- isolated Mn adatom on Cu(111) under 3% biaxial compressive strain: transition-state theory on r²SCAN+rVV10 (remark: not checked against measurements; only a scale, as the barrier is under 3 kT) single-path hopping rate in the most favorable direction at 25 °C 6.3e+11 s⁻¹, single-path hopping rate in the most favorable direction at 100 °C 7.5e+11 s⁻¹, single-path hopping rate in the most favorable direction at 250 °C 9.2e+11 s⁻¹, single-path hopping rate in the most favorable direction at 400 °C 1e+12 s⁻¹
- C adatom on Au(111): transition-state theory on RPBE with r²SCAN+rVV10's prefactor (remark: the same calculation in r2SCAN+rVV10 missed its lab check on barriers) single-path hopping rate in the most favorable direction at 25 °C 16000 s⁻¹, single-path hopping rate in the most favorable direction at 100 °C 960000 s⁻¹, single-path hopping rate in the most favorable direction at 250 °C 1e+08 s⁻¹, single-path hopping rate in the most favorable direction at 400 °C 1.4e+09 s⁻¹
- isolated Ag_ad on Pt(111) (biaxial tension, ε = 3%): transition-state theory on RPBE with PBEsol's prefactor (remark: not checked against measurements; only a scale, as the barrier is under 3 kT) single-path hopping rate in the most favorable direction at 250 °C 1.3e+11 s⁻¹, single-path hopping rate in the most favorable direction at 400 °C 2.3e+11 s⁻¹